hcp Ru, point defect Pd_Ru
functional: r²SCAN
remark: the same calculation in PBEsol missed its lab check
relaxation volume ΔV_rel: 1.1 Å3
rate of change of formation energy with (001) in-plane biaxial tensile strain: -23 meV/%
strain derivative of the defect formation energy under uniaxial tension along [100]: -9 meV/%

hafnium oxide (HfO2) (space group Pca21), C_O-Si_Hf, global-minimum configuration found for each charge state
functional: r²SCAN
remark: not checked against measurements
relaxation volume for q = +1, EF at the VBM: -1.0 Å3
relaxation volume (charge state +1, electron reservoir at the CBM): 0.7 Å3

InGaZnO4 (space group P2/m), Sn on In's site next to a vacancy of In, with its cations ordered, in its lowest form at each charge
functional: HSE
remark: not checked against measurements
relaxation volume for q = -2, EF at the VBM: -1.4 Å3
relaxation volume (charge state -2, electron reservoir at the CBM): -8.8 Å3
change in formation energy per unit tensile biaxial strain in the (001) plane for charge state -2 with the Fermi level at the valence band maximum: 15 meV/%
linear coefficient of E_f(ε) for uniaxial stress in the [100] direction, ε > 0 in tension, charge state -2, εF at the VBM: 10 meV/%

α-quartz SiO2, point defect Cr_Si, global-minimum configuration found for each charge state
functional: HSE
remark: not checked against measurements
relaxation volume for q = -1, EF at the VBM: 17.5 Å3
relaxation volume (charge state -1, electron reservoir at the CBM): 0.7 Å3